HfRb₄S₄ (I4̄2m, tetragonal), at 4 GPa
functional: hybrid DFT (HSE06)
calculated VBM–CBM gap: 3.86 eV

RuCrP (Pnma, orthorhombic), at 5 GPa
functional: hybrid DFT (HSE06)
calculated VBM–CBM gap: 0.38 eV

Al₄Ag (R3̄m, rhombohedral), -3.6% [11̄00] uniaxial strain
functional: hybrid DFT (HSE06)
calculated VBM–CBM gap: 0.00 eV

2H-CuAlO2 (P63/mmc), +0.8% uniaxial strain along [11-20]
functional: GW (G0W0 from PBEsol)
calculated VBM–CBM gap: 3.07 eV

ordered Cs₀.₇₅Rb₀.₂₅Br (Im3̄m, cubic)
functional: HSE06@PBE
calculated VBM–CBM gap: 5.46 eV

COS (R3m)
functional: HSE06+D3
calculated VBM–CBM gap: 6.18 eV

BaPAs (P2₁/m, monoclinic)
functional: TM
calculated VBM–CBM gap: 0.00 eV

Cu₂BaO₂ (I4₁/amd, tetragonal), +3% biaxial strain parallel to (110)
functional: DFT (LDA)
calculated VBM–CBM gap: 1.44 eV

SNAS (Sr₃Al₃Si₂NbO₁₄)
functional: hybrid DFT (HSE06)
calculated VBM–CBM gap: 5.65 eV

Zn₂LaGeO (Cmcm, orthorhombic), fixed LaZn₂GeC cell
functional: DFT (PBEsol)
calculated VBM–CBM gap: 0.00 eV

Sc₄N₂Se₃ (C2/m, monoclinic)
functional: DFT (PBEsol)
calculated VBM–CBM gap: 1.16 eV

SrMg2NiF8 (P2/m), spins 120° spiral
functional: hybrid DFT (HSE06)
calculated VBM–CBM gap: 6.44 eV

As₄S₃ (R3̄m, rhombohedral)
functional: HSE06+D3(BJ)
calculated VBM–CBM gap: 0.30 eV

NbSrF₆ (Fm3̄m, cubic)
functional: DFT (LDA)
calculated VBM–CBM gap: 0.00 eV

4Hb-TaS₂ (P6₃/mmc, hexagonal), +3% [11̄00] uniaxial strain
functional: HSE06+D3(BJ)
calculated VBM–CBM gap: 0.00 eV

Y2O2Te (I4/mmm), +2% biaxial strain in the (110) plane
functional: DFT (LDA)
calculated VBM–CBM gap: 0.96 eV